Q: What does HSE06 on r2SCAN geometries give for an O vacancy (charge +1; the missing O was bonded to 2 Ga and 1 Zn; nearest metals Ga at 1.8 Å, Ga at 1.8 Å, Zn at 2.1 Å, Ga at 2.9 Å and Zn at 3.5 Å) in amorphous InGaZnO_x (In/Ga/Zn molar ratio 1/3/2) (remark: not checked against measurements; a learned potential made the glass; this form is never the stable one in HSE06)?
A: The square root of the second central moment of the full EPR spectrum due to In, Ga and H hyperfine interactions is 42.4 mT, the rms EPR linewidth ΔB<sub>rms</sub> (whole pattern, In, Ga and H hyperfine structure, top-contributing nucleus left out) is 19.7 mT and the unpaired-spin participation ratio relative to the cell size (about 170 atoms) is 0.052.

Q: What does LAK on r2SCAN geometries give for an O vacancy holding one H (charge 0; as H on metal; the missing O was bonded to 2 In, 1 Ga and 1 Zn; nearest metals Zn at 2.0 Å, Ga at 2.2 Å, In at 2.6 Å, In at 2.9 Å and Ga at 3.2 Å) in low-density non-crystalline InGaZnO<sub>4</sub> (mass density 4.75 g/cm³) (remark: not checked against measurements; a learned potential made the glass; this form is never the stable one in HSE06)?
A: The square root of the second central moment of the full EPR spectrum due to In, Ga and H hyperfine interactions is 727.8 mT, the rms EPR linewidth ΔB<sub>rms</sub> (whole pattern, In, Ga and H hyperfine structure, top-contributing nucleus left out) is 31.8 mT and the unpaired-spin participation ratio relative to the cell size (about 170 atoms) is 0.023.

Q: What does DFT (r2SCAN) give for an O vacancy holding one H (charge 0; as H on metal; the missing O was bonded to 3 In; nearest metals In at 2.0 Å, In at 2.1 Å, In at 2.1 Å, Ga at 3.5 Å and In at 3.8 Å) in amorphous InGaZnO_x (In/Ga/Zn molar ratio 3/1/1) (remark: not checked against measurements; a learned potential made the glass; it may ionize in a larger cell; this form is never the stable one in HSE06)?
A: The square root of the second central moment of the full EPR spectrum due to In, Ga and H hyperfine interactions is 464.3 mT, the rms EPR linewidth ΔB<sub>rms</sub> (whole pattern, In, Ga and H hyperfine structure, top-contributing nucleus left out) is 34.5 mT and the unpaired-spin participation ratio relative to the cell size (about 170 atoms) is 0.039.

Task: estimate the HSE06 on r2SCAN geometries result for an O vacancy (charge +1) in amorphous Ga-Zn oxide (Ga:Zn = 1:2) (remark: not checked against measurements; a learned potential made the glass; such forms are almost never the stable ones; some sites may ionize in a larger cell; some sites aren't minima in HSE06).
Answer: site-averaged root-mean-square width of the overall ESR hyperfine envelope from In, Ga and H nuclei (26 sites) 51.5 mT, narrowest overall EPR linewidth (standard deviation) from In, Ga and H hyperfine interactions across 26 sites 1.0 mT, square root of the second central moment of the full In, Ga and H EPR hyperfine pattern, maximum over 26 sites 151.0 mT and site-to-site variability (1σ) of the overall EPR envelope width, taken as a standard deviation, from In, Ga and H hyperfine structure (26 sites) 38.3 mT